Simulation summary

r2SCAN+rVV10 gives tetragonal (P42/nmc) ZrO2 with Al on 9.38% of the cation sites and V on 9.38% of the cation sites (stress-free, one quasi-random Zr26Al3V3O64 cell) (remark: the tetragonal cell is distorted, and is tetragonal only on average; the cell is held, and may deform if free) an effective polar phonon frequency of 245 1/cm.
r2SCAN+rVV10 predicts that P42/nmc-phase Hf0.5Zr0.5O2 with 6.25% Al cation substitution, charge-compensated by vacancies on 1.56% of O sites, plus uncompensated vacancies on another 1.56% of O sites (stress-free, one quasi-random Hf15Zr15Al2O62 cell) (remark: the cell is held, and may deform if free) has an effective polar phonon frequency of 167 1/cm.
r2SCAN+rVV10 predicts that tetragonal (P42/nmc) HfO2 with Sm on 18.8% of the cation sites and compensating vacancies on 4.69% of the O sites (stress-free, one quasi-random Hf26Sm6O61 cell) (remark: the tetragonal cell is distorted, and is tetragonal only on average; the cell is held, and may deform if free; nearer to cubic than to tetragonal) has an effective polar phonon frequency of 213 1/cm.
r2SCAN+rVV10 gives tetragonal P42/nmc HfO2 with Ga and Ta substituting 12.5% and 12.5% of the cations, respectively (stress-free, one quasi-random Hf24Ga4Ta4O64 cell) (remark: the tetragonal cell is distorted, and is tetragonal only on average; the cell is held, and may deform if free) an effective polar phonon frequency of 145 1/cm.
r2SCAN+rVV10 predicts that HfO2 in the tetragonal P42/nmc structure with Gd replacing 3.12% of the cations and F replacing 1.56% of the anions (stress-free, one quasi-random Hf31GdO63F cell) (remark: the cell is held, and may deform if free) has an effective polar phonon frequency of 132 1/cm.
r2SCAN+rVV10 gives P42/nmc-phase HfO2 with 6.25% Sn cation substitution and uncompensated vacancies on 3.12% of the O sites (stress-free, one quasi-random Hf30Sn2O62 cell) (remark: the tetragonal cell is distorted, and is tetragonal only on average; the cell is held, and may deform if free) an effective polar phonon frequency of 204 1/cm.
r2SCAN+rVV10 predicts that tetragonal (P42/nmc) ZrO2 with Si on 6.25% of the cation sites and Ce on 6.25% of the cation sites (stress-free, one quasi-random Zr28Si2Ce2O64 cell) (remark: the tetragonal cell is distorted, and is tetragonal only on average; the cell is held, and may deform if free) has an effective polar phonon frequency of 215 1/cm.
r2SCAN+rVV10 gives tetragonal (P42/nmc) HfO2 with Yb on 12.5% of the cation sites and compensating vacancies on 3.12% of the O sites (stress-free, one quasi-random Hf28Yb4O62 cell) (remark: the tetragonal cell is distorted, and is tetragonal only on average; the cell is held, and may deform if free; the atoms moved further after the cell was relaxed, which leaves some stress; nearer to cubic than to tetragonal) an effective polar phonon frequency of 266 1/cm.
r2SCAN+rVV10 predicts that calcium-doped tetragonal ZrO2 (space group P42/nmc) with Ca on 6.25% of its cation sites and compensating vacancies on 3.12% of its O sites (stress-free, one quasi-random Zr30Ca2O62 cell) (remark: the cell is held, and may deform if free) has an effective polar phonon frequency of 218 1/cm.
r2SCAN+rVV10 gives boron-doped tetragonal Hf0.5Zr0.5O2 (space group P42/nmc) with B on 12.5% of its cation sites and compensating vacancies on 3.12% of its O sites (stress-free, one quasi-random Hf14Zr14B4O62 cell) (remark: the tetragonal cell is distorted, and is tetragonal only on average; the cell is held, and may deform if free) an effective polar phonon frequency of 277 1/cm.
r2SCAN+rVV10 predicts that calcium-doped tetragonal HfO2 (space group P42/nmc) with Ca on 9.38% of its cation sites and compensating vacancies on 4.69% of its O sites (stress-free, one quasi-random Hf29Ca3O61 cell) (remark: the tetragonal cell is distorted, and is tetragonal only on average; the cell is held, and may deform if free; nearer to cubic than to tetragonal) has an effective polar phonon frequency of 276 1/cm.